Calculated properties

Calculations on Si2N2O (Cmc21) with GGA-PBEsol yield a longest distance from N to its first shell of neighbours of 1.734 Å.
With GGA-PBE, we obtain for a sheet of ordered W₀.₅Mo₀.₅Te₂ a calculated smallest direct gap of 1.041 eV.
Calculations on monoclinic ordered Ga₀.₈₇₅Al₀.₁₂₅As₀.₇₅Sb₀.₂₅ (Pm, no. 6) with GGA-PBEsol yield a mean distance from the As site to its 4 nearest neighbours of 2.475 Å.
Calculations on hexagonal Li₈GeO₆ (P6₃cm, no. 185) ([1-100] axis strained uniaxially by -0.5%) with GGA-PBEsol yield a calculated smallest direct gap of 3.633 eV.